DFT results

[r2SCAN] monoclinic La2Rh2Sn (C2/c) (remark: metallic, and in good metals electrons carry most of the heat): B/G ratio = 4.02, longitudinal speed of sound = 3.79 km/s, transverse elastic wave velocity vt = 1.64 km/s, average elastic wave velocity vm = 1.85 km/s, Debye temperature (ΘD) = 192 K, lower limit of lattice thermal conductivity = 0.48 W m⁻¹ K⁻¹
[r2SCAN] tetragonal Ti4CoRh (P4/mmm) (remark: metallic, and in good metals electrons carry most of the heat): B/G ratio = 1.86, longitudinal speed of sound = 6.36 km/s, transverse elastic wave velocity vt = 3.56 km/s, average elastic wave velocity vm = 3.96 km/s, Debye temperature (ΘD) = 480 K, lower limit of lattice thermal conductivity = 1.2 W m⁻¹ K⁻¹
[r2SCAN] tetragonal La2RuPt3Al4 (P-4m2) (remark: metallic, and in good metals electrons carry most of the heat): B/G ratio = 3.18, longitudinal speed of sound = 4.41 km/s, transverse elastic wave velocity vt = 2.07 km/s, average elastic wave velocity vm = 2.33 km/s, Debye temperature (ΘD) = 259 K, lower limit of lattice thermal conductivity = 0.66 W m⁻¹ K⁻¹
[r2SCAN+rVV10] Y4CBiSb (Cmcm) (remark: metallic, and in good metals electrons carry most of the heat): B/G ratio = 2.15, longitudinal speed of sound = 4.24 km/s, transverse elastic wave velocity vt = 2.27 km/s, average elastic wave velocity vm = 2.54 km/s, Debye temperature (ΘD) = 256 K, lower limit of lattice thermal conductivity = 0.56 W m⁻¹ K⁻¹
[r2SCAN] Y12MgCu6 (Im-3) (remark: metallic, and in good metals electrons carry most of the heat): B/G ratio = 1.89, longitudinal speed of sound = 4.32 km/s, transverse elastic wave velocity vt = 2.40 km/s, average elastic wave velocity vm = 2.68 km/s, Debye temperature (ΘD) = 270 K, lower limit of lattice thermal conductivity = 0.58 W m⁻¹ K⁻¹
[r2SCAN+rVV10] tetragonal Sr8P5Se (I-4) (remark: metallic, and in good metals electrons carry most of the heat): B/G ratio = 1.69, longitudinal speed of sound = 4.49 km/s, transverse elastic wave velocity vt = 2.58 km/s, average elastic wave velocity vm = 2.87 km/s, Debye temperature (ΘD) = 281 K, lower limit of lattice thermal conductivity = 0.58 W m⁻¹ K⁻¹
[r2SCAN+rVV10] trigonal Zr5Te6 (P-3m1) (remark: metallic, and in good metals electrons carry most of the heat): B/G ratio = 1.66, longitudinal speed of sound = 4.44 km/s, transverse elastic wave velocity vt = 2.57 km/s, average elastic wave velocity vm = 2.85 km/s, Debye temperature (ΘD) = 287 K, lower limit of lattice thermal conductivity = 0.61 W m⁻¹ K⁻¹
[r2SCAN] triclinic Ba3Si2B6O16 (P-1): B/G ratio = 1.71, longitudinal speed of sound = 6.04 km/s, transverse elastic wave velocity vt = 3.46 km/s, average elastic wave velocity vm = 3.85 km/s, Debye temperature (ΘD) = 507 K, lower limit of lattice thermal conductivity = 1.4 W m⁻¹ K⁻¹
[r2SCAN+rVV10] monoclinic MnVSe4 (C2/m) (remark: metallic, and in good metals electrons carry most of the heat): B/G ratio = 1.85, longitudinal speed of sound = 3.56 km/s, transverse elastic wave velocity vt = 1.99 km/s, average elastic wave velocity vm = 2.22 km/s, Debye temperature (ΘD) = 241 K, lower limit of lattice thermal conductivity = 0.56 W m⁻¹ K⁻¹
[r2SCAN] tetragonal CrMnPd6 (P4/mmm) (remark: metallic, and in good metals electrons carry most of the heat): B/G ratio = 2.75, longitudinal speed of sound = 4.82 km/s, transverse elastic wave velocity vt = 2.39 km/s, average elastic wave velocity vm = 2.68 km/s, Debye temperature (ΘD) = 325 K, lower limit of lattice thermal conductivity = 0.89 W m⁻¹ K⁻¹
[r2SCAN] Sc6AuZn5 (Cmmm) (remark: metallic, and in good metals electrons carry most of the heat): B/G ratio = 1.76, longitudinal speed of sound = 5.10 km/s, transverse elastic wave velocity vt = 2.90 km/s, average elastic wave velocity vm = 3.22 km/s, Debye temperature (ΘD) = 362 K, lower limit of lattice thermal conductivity = 0.86 W m⁻¹ K⁻¹
[r2SCAN] tetragonal MnPt5Sb (P4/mmm) (remark: metallic, and in good metals electrons carry most of the heat): B/G ratio = 2.71, longitudinal speed of sound = 4.25 km/s, transverse elastic wave velocity vt = 2.12 km/s, average elastic wave velocity vm = 2.37 km/s, Debye temperature (ΘD) = 276 K, lower limit of lattice thermal conductivity = 0.72 W m⁻¹ K⁻¹